crystal; symmetry; system; method; remark; result
Ga2TeS; P-6m2; Zn substituting for Ga (next to 1 Ga and 3 Te), under +1.5% of biaxial strain in the (0001) plane (on the ordered crystal's own axes), 25% Zn; LDA; -; calculated HOMO-LUMO energy gap ΔEHL 0.000 eV
2H-molybdenum ditelluride; -; bismuth replacing molybdenum (Bi(Mo)), 1 of 8 replaced; rev-vdW-DF2; -; calculated HOMO-LUMO energy gap ΔEHL 0.000 eV
zinc indium sulfide; -; copper replacing zinc (Cu(Zn)) in a sheet, biaxial ε∥ = +1.2%, doping level 1 in 4; PBE+D3; doubtful: the moment doesn't fit the electron count, so bands are partly filled on this k-mesh; calculated HOMO-LUMO energy gap ΔEHL 0.000 eV
cinnabar (HgS); P3221; Tl substituting for Hg, 1 in 12; PBE+D3(BJ); -; calculated HOMO-LUMO energy gap ΔEHL 0.000 eV
WSSe; P3m1; Cl substituting for Se (site 1 of 4), 1 in 12; GFN1-xTB (tight binding); -; calculated HOMO-LUMO energy gap ΔEHL 0.000 eV
ordered InSb0.75As0.25; P-43m; tin replacing indium (Sn(In)), 1 of 16 replaced; PBE+rVV10L; -; calculated HOMO-LUMO energy gap ΔEHL 0.000 eV
ordered CoGe0.25Si0.75; R3; -; r²SCAN; -; calculated HOMO-LUMO energy gap ΔEHL 0.000 eV
ordered WS0.5Se1.5; P3m1; neutral tungsten-site vacancy (V(W)) (next to 3 S and 3 Se), simulation box of 24 atoms; HSEsol; doubtful: the moment doesn't fit the electron count, so bands are partly filled on this k-mesh; "calculated HOMO-LUMO energy gap ΔEHL 0.000 eV; total magnetic moment per cell 1.5 Bohr magnetons; largest on-site spin moment 0.139 Bohr magnetons"
β-manganese pyrovanadate; -; neutral oxygen-site vacancy (v(O)) (2-fold site), simulation box of 33 atoms; GGA-PBEsol; -; calculated HOMO-LUMO energy gap ΔEHL 0.000 eV
wurtzite InN; P63mc; C substituting for N, 25% C; PBE+D2; -; calculated HOMO-LUMO energy gap ΔEHL 0.000 eV
InGaPSb; Pm; -; GGA-PBEsol; -; calculated HOMO-LUMO energy gap ΔEHL 0.000 eV
CdHgZnTe3; P3m1; neutral antisite mercury on the zinc sublattice (Hg(Zn)), simulation box of 24 atoms; GGA-PBEsol; -; calculated HOMO-LUMO energy gap ΔEHL 0.000 eV
YSc2Al2N5; C2/m; neutral hydrogen in an interstitial position (H(i)), simulation box of 30 atoms; GGA-PBE; -; calculated HOMO-LUMO energy gap ΔEHL 0.000 eV
ordered MoS0.5Te1.5; P3m1; arsenic replacing tellurium (As(Te)) (site 2 of 3), 1 of 12 replaced; vdW-DF2; -; calculated HOMO-LUMO energy gap ΔEHL 0.000 eV
YSc2N3; C2/c; -; LDA; -; calculated HOMO-LUMO energy gap ΔEHL 0.000 eV
Ba2TiPbO6; P4mm; neutral fluorine in an interstitial position (F(i)), simulation box of 30 atoms; GGA-PBEsol; -; calculated HOMO-LUMO energy gap ΔEHL 0.000 eV
WMoSe3Te; P3m1; In substituting for Mo (next to 6 Se), 25% In; r²SCAN+D3(BJ); -; calculated HOMO-LUMO energy gap ΔEHL 0.000 eV
ordered ZrGe0.5Si0.5S; P-4m2; -; MS2; -; calculated HOMO-LUMO energy gap ΔEHL 0.000 eV
ReSTe; I-4m2; neutral sulfur-site vacancy (V(S)), simulation box of 24 atoms; PBEsol0; doubtful: the moment doesn't fit the electron count, so bands are partly filled on this k-mesh; "calculated HOMO-LUMO energy gap ΔEHL 0.000 eV; total magnetic moment per cell 0.500 Bohr magnetons; largest on-site spin moment 0.696 Bohr magnetons"
ordered Hf0.5Zr0.5S1.5Te0.5; -; neutral zirconium-site vacancy (V(Zr)) in a sheet, simulation box of 36 atoms; GGA-PBEsol; -; calculated HOMO-LUMO energy gap ΔEHL 0.000 eV
GeBi2Sb2Te7; P-3m1; neutral Te vacancy (next to 6 Bi), 36-atom cell; HSE; -; calculated HOMO-LUMO energy gap ΔEHL 0.192 eV
ordered W0.5Mo0.5STe; P-6m2; with -1.6% equibiaxial strain parallel to (0001) in the ordered crystal's frame; HSEsol; -; calculated HOMO-LUMO energy gap ΔEHL 0.000 eV
Na4AsBr; I4/mmm; sulfur replacing bromine (S(Br)), 1 of 4 replaced; GGA-PBEsol; -; calculated HOMO-LUMO energy gap ΔEHL 0.000 eV
ordered Sn0.25Si0.75; P-4m2; neutral tin-site vacancy (V(Sn)), simulation box of 32 atoms; GGA-PBEsol; -; calculated HOMO-LUMO energy gap ΔEHL 0.064 eV
strontium titanate; P4mm; iron replacing titanium (Fe(Ti)), 12.5% Fe doping, -0.8% biaxial strain in the (001) plane; r²SCAN; -; calculated HOMO-LUMO energy gap ΔEHL 0.572 eV
ordered SnS1.25Se0.75; P3m1; tantalum replacing tin (Ta(Sn)) (site 2 of 4), Ta doping level: 8.33%; PBE0; doubtful: the step to a band edge, which was taken from another method's bands, may not hold here; calculated HOMO-LUMO energy gap ΔEHL 0.000 eV
Ge3Si2; R-3m; neutral Si interstitial, 30-atom cell; r²SCAN; -; calculated HOMO-LUMO energy gap ΔEHL 0.058 eV
CuAu-type copper gallium diselenide; -; zinc replacing gallium (Zn(Ga)), 1 of 8 replaced; PW91; -; calculated HOMO-LUMO energy gap ΔEHL 0.000 eV
Ge3Si; P-6m2; In substituting for Ge (site 2 of 3), 16.7% In; r²SCAN; -; calculated HOMO-LUMO energy gap ΔEHL 0.000 eV
Ga3B4As7; Cm; neutral Ga-on-B antisite (site 3 of 4), 42-atom cell; HSE06@PBE; doubtful; calculated HOMO-LUMO energy gap ΔEHL 1.022 eV
ordered Hf0.25Zr0.25Ti0.5O2; Cmm2; vanadium replacing titanium (site 1 of 2), V doping level: 25%; B3LYP+D3(BJ)-ATM; -; "calculated HOMO-LUMO energy gap ΔEHL 2.955 eV; total magnetic moment per cell 1 Bohr magnetons; largest on-site spin moment 0.810 Bohr magnetons"
SnGe13Si2; P3m1; In substituting for Ge (site 6 of 13), 2.56% In; r²SCAN; -; calculated HOMO-LUMO energy gap ΔEHL 0.000 eV